Calculated properties

Calculations on amorphous B59P23Al18 oxide with r2SCAN with HSE06's shift (remark: a learned potential made the glass) yield a theoretical Tauc gap of 7.63 eV and a refractive index at 633 nm of 1.497.
With r2SCAN with HSE06's shift, we obtain for a-Ge–Te–Se (28 at.% Ge, 33 at.% Te and 39 at.% Se) (remark: a learned potential made the glass; this method failed a lab check: Tauc gap, between like materials) a theoretical Tauc gap of 0.942 eV.
With r2SCAN with HSE06's shift, we obtain for amorphous hafnium aluminum lanthanum silicon oxide (Al/(Hf+Al+La+Si) = 0.25, La/(Hf+Al+La+Si) = 0.14, Si/(Hf+Al+La+Si) = 0.07) (remark: a learned potential made the glass) a theoretical Tauc gap of 5.68 eV and a refractive index at 633 nm of 1.958.
Calculations on a-SiCaON (38.5 at.% Si, 3.3 at.% Ca, 14 at.% O and 44.2 at.% N) with r2SCAN with HSE06's shift (remark: a learned potential made the glass) yield a theoretical Tauc gap of 4.61 eV and a refractive index at 633 nm of 1.937.
Calculations on a-Ge–Sb–Te (18 at.% Ge, 19 at.% Sb and 63 at.% Te) with r2SCAN with HSE06's shift (remark: a learned potential made the glass; this method failed a lab check: Tauc gap, between like materials) yield a theoretical Tauc gap of 0.526 eV.
With r2SCAN with HSE06's shift, we obtain for amorphous lead hafnium germanium tellurium oxide (Hf/(Pb+Hf+Ge+Te) = 0.2, Ge/(Pb+Hf+Ge+Te) = 0.17, Te/(Pb+Hf+Ge+Te) = 0.15) (remark: a learned potential made the glass) a theoretical Tauc gap of 3.53 eV and a refractive index at 633 nm of 2.196.
With r2SCAN with HSE06's shift, we obtain for a-ITZO (Sn:Zn:In = 52:33:15) (remark: a learned potential made the glass) a theoretical Tauc gap of 2.11 eV and a refractive index at 633 nm of 2.087.
Calculations on amorphous indium zirconium tin oxide (Zr/(In+Zr+Sn) = 0.26, Sn/(In+Zr+Sn) = 0.24) with r2SCAN with HSE06's shift (remark: a learned potential made the glass) yield a theoretical Tauc gap of 3.08 eV and a refractive index at 633 nm of 2.083.
With r2SCAN with HSE06's shift, we obtain for amorphous In42Sn40W18 oxide (remark: a learned potential made the glass) a theoretical Tauc gap of 3.21 eV and a refractive index at 633 nm of 2.060.
With r2SCAN with HSE06's shift, we obtain for amorphous titanium aluminum hafnium oxide (Al/(Ti+Al+Hf) = 0.34, Hf/(Ti+Al+Hf) = 0.3) (remark: a learned potential made the glass) a theoretical Tauc gap of 4.33 eV and a refractive index at 633 nm of 2.069.
With r2SCAN with HSE06's shift, we obtain for amorphous aluminum tantalum silicon hafnium oxide (Ta/(Al+Ta+Si+Hf) = 0.29, Si/(Al+Ta+Si+Hf) = 0.18, Hf/(Al+Ta+Si+Hf) = 0.07) (remark: a learned potential made the glass) a theoretical Tauc gap of 5.19 eV and a refractive index at 633 nm of 1.803.
With r2SCAN with HSE06's shift, we obtain for a-Ge–Sb–Te (5 at.% Ge, 22 at.% Sb and 73 at.% Te) (remark: a learned potential made the glass; this method failed a lab check: Tauc gap, between like materials) a theoretical Tauc gap of 0.639 eV.
Calculations on amorphous tin aluminum oxide (Al/(Sn+Al) = 0.3) with r2SCAN with HSE06's shift (remark: a learned potential made the glass) yield a theoretical Tauc gap of 2.82 eV and a refractive index at 633 nm of 1.968.
With r2SCAN with HSE06's shift, we obtain for a-Ge–As–Te (48 at.% Ge, 13 at.% As and 39 at.% Te) (remark: a learned potential made the glass; this method failed a lab check: Tauc gap, between like materials) a theoretical Tauc gap of 0.392 eV.
Calculations on amorphous tin silicon zinc oxide (Si/(Sn+Si+Zn) = 0.26, Zn/(Sn+Si+Zn) = 0.12) with r2SCAN with HSE06's shift (remark: a learned potential made the glass) yield a theoretical Tauc gap of 2.78 eV and a refractive index at 633 nm of 1.905.
With r2SCAN with HSE06's shift, we obtain for a-Ge–Sb–Se–S (12 at.% Ge, 27 at.% Sb, 12 at.% Se and 49 at.% S) (remark: a learned potential made the glass; this method failed a lab check: Tauc gap, between like materials) a theoretical Tauc gap of 1.92 eV.
With r2SCAN with HSE06's shift, we obtain for amorphous Zr64Hf16Y15Ti5 oxide (remark: a learned potential made the glass) a theoretical Tauc gap of 4.94 eV and a refractive index at 633 nm of 2.157.
Calculations on amorphous aluminum boron silicon oxide (B/(Al+B+Si) = 0.37, Si/(Al+B+Si) = 0.07) with r2SCAN with HSE06's shift (remark: a learned potential made the glass) yield a theoretical Tauc gap of 6.37 eV and a refractive index at 633 nm of 1.589.
Calculations on amorphous silicon zinc oxide (Zn/(Si+Zn) = 0.13) with r2SCAN with HSE06's shift (remark: a learned potential made the glass) yield a theoretical Tauc gap of 5.70 eV and a refractive index at 633 nm of 1.499.
With r2SCAN with HSE06's shift, we obtain for amorphous hafnium zirconium titanium oxide (Hf0.6Zr0.28Ti0.12O2) (remark: a learned potential made the glass) a theoretical Tauc gap of 4.42 eV and a refractive index at 633 nm of 2.160.
With r2SCAN with HSE06's shift, we obtain for amorphous Ge30Sb11S59 (remark: a learned potential made the glass; this method failed a lab check: Tauc gap, between like materials) a theoretical Tauc gap of 1.73 eV.
With r2SCAN with HSE06's shift, we obtain for amorphous Si75Zr25 oxynitride with 62% N (remark: a learned potential made the glass) a theoretical Tauc gap of 3.64 eV and a refractive index at 633 nm of 2.069.
With r2SCAN with HSE06's shift, we obtain for amorphous hafnium magnesium lanthanum oxide (Mg/(Hf+Mg+La) = 0.3, La/(Hf+Mg+La) = 0.14) (remark: a learned potential made the glass) a theoretical Tauc gap of 5.49 eV and a refractive index at 633 nm of 1.992.
Calculations on a-Ge–Sb–Se (9 at.% Ge, 17 at.% Sb and 74 at.% Se) with r2SCAN with HSE06's shift (remark: a learned potential made the glass; this method failed a lab check: Tauc gap, between like materials) yield a theoretical Tauc gap of 1.39 eV.
Calculations on a-Ge–Te–Se (50 at.% Ge, 12 at.% Te and 38 at.% Se) with r2SCAN with HSE06's shift (remark: a learned potential made the glass; this method failed a lab check: Tauc gap, between like materials) yield a theoretical Tauc gap of 0.630 eV.
Calculations on amorphous hafnium zirconium silicon oxide (Hf0.45Zr0.35Si0.2O2) with r2SCAN with HSE06's shift (remark: a learned potential made the glass) yield a theoretical Tauc gap of 5.41 eV and a refractive index at 633 nm of 2.019.
With r2SCAN with HSE06's shift, we obtain for amorphous tantalum hafnium silicon zirconium oxide (Hf/(Ta+Hf+Si+Zr) = 0.19, Si/(Ta+Hf+Si+Zr) = 0.12, Zr/(Ta+Hf+Si+Zr) = 0.07) (remark: a learned potential made the glass) a theoretical Tauc gap of 4.77 eV and a refractive index at 633 nm of 2.006.
With r2SCAN with HSE06's shift, we obtain for amorphous Si93Zr7 oxide (remark: a learned potential made the glass) a theoretical Tauc gap of 5.84 eV and a refractive index at 633 nm of 1.502.
Calculations on a-(Zr0.83Hf0.17)O2 with r2SCAN with HSE06's shift (remark: a learned potential made the glass) yield a theoretical Tauc gap of 5.17 eV and a refractive index at 633 nm of 2.175.
With r2SCAN with HSE06's shift, we obtain for amorphous aluminum tantalum zirconium silicon oxide (Ta/(Al+Ta+Zr+Si) = 0.37, Zr/(Al+Ta+Zr+Si) = 0.18, Si/(Al+Ta+Zr+Si) = 0.05) (remark: a learned potential made the glass) a theoretical Tauc gap of 5.00 eV and a refractive index at 633 nm of 1.963.
With r2SCAN with HSE06's shift, we obtain for a-IGTO (Sn:In:Ga = 47:27:26) (remark: a learned potential made the glass) a theoretical Tauc gap of 2.33 eV and a refractive index at 633 nm of 2.049.
Calculations on amorphous hafnium lanthanum oxide (La/(Hf+La) = 0.5) with r2SCAN with HSE06's shift (remark: a learned potential made the glass) yield a theoretical Tauc gap of 5.41 eV and a refractive index at 633 nm of 2.064.